Q: What does ωB97X-D3(BJ) give for gaseous AlMe2Ph⁻ (doublet, anion of: dimethyl(phenyl)aluminium)?
A: The charge on the Al atom from Hirshfeld population analysis (HPA) is 0.12 e, the Hirshfeld partial charge on each Me ligand is -0.34 e, the Hirshfeld charge on the phenyl ligand is -0.45 e, the Al Hirshfeld spin population is 0.72, the Hirshfeld ρ_s per Me ligand is 0.08 and the Hirshfeld spin population on the phenyl ligand is 0.12.

Q: What does ωB97X-D3(BJ) give for gaseous AlCl3(C2H4)⁻ (doublet, anion of: trichloro(ethylene)aluminium)?
A: The charge on the Al atom from Hirshfeld population analysis (HPA) is 0.36 e, the partial charge per Cl atom (Hirshfeld) is -0.34 e, the ethylene ligand charge (Hirshfeld) is -0.35 e, the Al Hirshfeld spin population is 0.07, the Hirshfeld spin population on each Cl atom is 0.01 and the Hirshfeld spin population on the ethylene ligand is 0.91.

Task: estimate the ωB97X-D3(BJ) result for gaseous Al(C5Me5)Me⁻ (singlet, rearranged, anion of: methyl(pentamethylcyclopentadienyl)aluminium).
Answer: charge on the Al atom from Hirshfeld population analysis (HPA) 0.03 e

Task: estimate the ωB97X-D3(BJ) result for gaseous AlCl2(OSiH3)⁺ (doublet, cation of: dichloro(siloxo)aluminium).
Answer: charge on the Al atom from Hirshfeld population analysis (HPA) 0.69 e, partial charge per Cl atom (Hirshfeld) -0.11 e, Hirshfeld charge on the siloxo ligand 0.51 e, Al Hirshfeld spin population 0.01, Hirshfeld spin population on each Cl atom 0.00 and Hirshfeld spin population on the siloxo ligand 0.97